Crystal  System  Theory  Remark  Result
amorphous InGaO_x (In/Ga = 2/1)  In atom (bonded to 6 O at 2.12 to 2.65 Å), defect-free, quenched sample 8  HSE06 on r²SCAN geometries  such values missed their lab check, which had only other elements; a learned potential made the glass  C_Q (e²qQ/h) of ¹¹⁵In -263 MHz
amorphous In-Zn oxide (In:Zn = 2:1)  In atom (bonded to 4 O at 2.05 to 2.17 Å), defect-free, quenched sample 4  HSE06 on r²SCAN geometries  such values missed their lab check, which had only other elements; a learned potential made the glass  C_Q (e²qQ/h) of ¹¹⁵In -304 MHz
amorphous InZnO_x (In/Zn = 5/1)  In atom (bonded to 5 O at 2.07 to 2.20 Å), defect-free, quenched sample 5  r²SCAN  such values missed their lab check, which had only other elements; a learned potential made the glass  C_Q (e²qQ/h) of ¹¹⁵In 122 MHz; η (EFG) 0.30